Computed values

Q: What does DFT (r2SCAN) give for the (001) surface plane of orthorhombic AlFe6Si5 (Immm, #71) (d_slab = 17.5 Å) (remark: doubtful: it includes the strain energy of another functional's geometry)?
A: The surface energy is 2.3 J/m2.

Task: estimate the HISS result for the (100) surface plane of tetragonal Pt2Co (I4/mmm, #139) (d_slab = 5.4 Å).
Answer: magnetic moment 1.0 μB/atom

Q: What does DFT (PBEsol) give for C replacing N (CN) in orthorhombic ZnTi3N (Cmcm, #63) (1 in every 6 substituted)?
A: The substitutional energy is 2.2 eV.

Q: What does r2SCAN50 give for Bi replacing Ti (BiTi) in monoclinic MgTi2O5 (magnesium dititanate) (C2/c, #15) (1 in every 12 substituted)?
A: The computed energy separation between the highest filled and lowest empty states is 3.925 eV, the total spin magnetic moment of the cell is 1 μ_B and the maximum spin magnetic moment on a single atom is 0.198 μ_B.

Q: What does DFT (PBEsol) give for monoclinic Lu4YLaN6 (C2, #5)?
A: The cell volume per atom is 14 Å³ per atom.

Task: estimate the vdW-DF-cx result for the (001) surface plane of tetragonal CoNbSi (P4/nmm, #129) (d_slab = 18.5 Å).
Answer: density of states within about 0.2 eV of the Fermi energy 0.530 states/eV per atom

Task: estimate the PET-OMAD-S (machine-learned potential) result for the (10-10) surface plane of hexagonal MoSc6As2 (P-62m, #189) (d_slab = 18.8 Å).
Answer: surface energy 1.0 J/m2

Task: estimate the hybrid DFT (HSE06) result for monoclinic Pt4SSe4Te3 (Pm, #6).
Answer: density of states within about 0.4 eV of the Fermi energy 0.208 states/eV per atom